Calculated properties

Compound	Case	Theory	Remark	Result
pristine Cu(111)	reaction HfCp(NMe2)3 → C11H22HfN3* + H* (by C-H scission; HfCp(NMe2)3 = (cyclopentadienyl)tris(dimethylamido)hafnium) at a full inhibitor layer of pyrrole (bound by pyrrole → C4H4N* + ½ H2; 4.0 per nm²), lateral cell area 1.48 nm², under 10 Pa of gas	transition-state theory on rev-vdW-DF2//r2SCAN+rVV10	not checked against measurements; a product has no bond to the surface, and might desorb; an unconfirmed saddle; assumes that the H is carried off; the inhibitors move aside, over an unknown barrier; with estimated vibrations	log10 of net reaction events per site per second at 150 °C, disregarding competing reactions -5.3; log10 of net reaction events per site per second at 250 °C, disregarding competing reactions -4.8; log10 of net reaction events per site per second at 350 °C, disregarding competing reactions -4.4
product complex of the gas-phase reaction HfCp2Cl2 + SiH(NH2)3 → HfHCpCl2 + Si(NH2)3(cyclo[CHCHCHCHCH])	singlet; second reactant: a molecular model of a hydride on nitride; surface modeled: silicon nitride	ωB97X-D3(BJ)	-	entropy change from the isolated reactants at 298 K and 1 bar -174.8 J/(mol K); r(Hf–N) for the extra bond linking the two reactants 2.36 Å; Mayer bond index of the additional Hf–N bond joining the two reactants 0.43; q_Hirshfeld (first reactant fragment) -0.10 e
pair of neutral Ar and Au atoms in vacuum	lowest-energy state found, with respect to the isolated atoms	scalar-relativistic CCSD(T)	not checked against measurements	interaction energy at a separation of 2.8 Å 0.129 eV; interaction energy at a separation of 3 Å 0.051 eV
clean Si(111)-2×2 with adatoms	band of the symmetric C-H stretch of CH3 bonded to Si (one mode per cell) at the reacting site after the step SiH3CH3(g) → SiH2CH3* + H* (at an adatom and the nearest rest atom (bare Si and bare Si)), cell covering 1.5 square nanometres	rev-vdW-DF2	the product may have lower forms	harmonic frequency 2932 cm^-1
individual In atom on a free-standing 1H-MoS2 membrane with a defect cut from its upper face by removing one Mo and three S atoms bonded to it	activated state for permeation through the membrane	r2SCAN+rVV10	-	E_def(sheet) 2.04 eV
amorphous Ga-Zn oxide (Ga:Zn = 2:1)	O atom (bonded to 2 Ga and 1 Zn; 3.07 Å from the defect) at interstitial H (charge -1; as a hydroxyl; nearest metals Zn at 2.6 Å, Zn at 2.6 Å, Zn at 2.6 Å, Zn at 2.7 Å and Zn at 2.7 Å)	LAK on r2SCAN geometries	such values missed their lab check; a learned potential made the glass; metals trap two of the electrons, and in HSE06 such forms are almost never as stable as charge +1; includes a lasting rearrangement of the glass	electric quadrupole coupling constant C_Q of the O-17 nucleus 4.99 MHz
SiH2I2 on the TiN(111) surface passivated by a complete layer of NH where the next N layer would be	adsorbed without dissociation, 1.08/nm²	rev-vdW-DF2	not checked against measurements; an idealized termination; at best metastable, as a reacted form is lower in r2SCAN+rVV10	Ead (negative values indicate attraction to the surface) -0.43 eV
substitutional Ni at a top-layer Si site of the Si-terminated tetragonal MoSi2(112) surface	Ni does not stay on-site when relaxed	rev-vdW-DF2	-	Ni z-coordinate relative to the top atoms of the clean slab (positive towards vacuum) -0.27 Å; distance of Ni from the ideal lattice position 1.04 Å; minimum Ni–Si interatomic distance 2.21 Å; minimum Ni–Mo interatomic distance 2.55 Å; atoms-in-molecules (AIM) charge of nickel -0.47 e; greatest distance moved by a host atom 0.61 Å
amorphous In-Zn oxide (In:Zn = 1:1)	In atom (neighbours O at 2.21, 2.27, 2.27, 2.29, 2.30, 2.33 and 2.34 Å; nearest metal Zn at 2.93 Å; 4.65 Å from the defect) at an O vacancy (charge +1; the missing O was bonded to 1 In and 3 Zn; nearest metals In at 1.7 Å, Zn at 2.2 Å, Zn at 2.4 Å, Zn at 2.9 Å and Zn at 3.3 Å)	LAK on r2SCAN geometries	a learned potential made the glass; it may ionize in a larger cell; this form is never the stable one in HSE06	s-like net spin within the atom's PAW radius 0.002 electrons; p-projected spin density integrated over the atomic PAW sphere 0.000 electrons; d spin density integrated over the atom's PAW sphere 0.000 electrons
an adatom of Ti on free-standing monolayer arsenene (buckled honeycomb)	-	r2SCAN+rVV10	such values missed their lab check	transition level ε(0/-) measured from the VBM 1.82 eV; transition level ε(0/-) measured down from the CBM 0.10 eV; vacuum-aligned ε(0/-1) -3.85 eV
surface reaction SiF3_ads → SiF2_ads + F_ads on NiSi(010) terminated by both Ni and Si atoms (axis convention b < a < c)	-	optB88-vdW//rev-vdW-DF2	not checked against measurements	reaction energy E_rxn, non-interacting separate adsorbates -0.27 eV
amorphous MoO3 with 4.1 OH/nm² (model of the native oxide on Mo)	reaction Hacac → acac* + H* (by O-H scission; Hacac = acetylacetone (enol)), cell footprint 1.46 nm²	ωB97M-V//r2SCAN+rVV10	r2SCAN+rVV10 missed its lab check on barriers; a structure isn't fully relaxed; one patch of a glass that a learned potential made	activation barrier from the adsorbed state 0.52 eV